Al3Ir in P6_3/mmc, no. 194, free-standing (0001) slab, 0.77 nm thick,, film of 6 atomic layers, two Al-terminated surfaces cut 1.32 Å above the underlying Al/Ir layer, conduction along [11-20] at 300 K, site-projected using atomic spheres / r2SCAN meta-GGA (remark: magnetic here, unlike the bulk, perhaps spuriously; another spin state competes) / proportion of the total ballistic conductance G_bal in atomic plane 1 from the top (a plane of aluminum): 8.7 % / relative contribution of atomic layer 2 from the top (aluminum and iridium) to the ballistic conductance: 37.5 % / proportion of the total ballistic conductance G_bal in atomic plane 3 from the top (a plane of aluminum): 3.7 %